DFT results

compound, case, method, remark, longitudinal sound speed along c at open circuit [km/s]
wurtzite GaN with Lu on 16.7% of the cation sites, "(0001) film at -3% biaxial strain, one quasi-random Ga40Lu8N48 cell", r2SCAN+rVV10, not checked against measurements, 7.09
wurtzite GaN with Sr on 4.17% of the cation sites and Ti on 4.17% of the cation sites, "stress-free, one quasi-random Ga44Sr2Ti2N48 cell", DFT-LDA, not checked against measurements, 7.69
wurtzite AlN with Sc on 41.7% of the cation sites, "(0001) film at 0% biaxial strain, one quasi-random Al28Sc20N48 cell", r2SCAN+rVV10, not checked against measurements, 8.29
wurtzite GaN with Ca on 16.7% of the cation sites and Si on 16.7% of the cation sites, "stress-free, one quasi-random Ga32Ca8Si8N48 cell", DFT (PBEsol), not checked against measurements, 7.42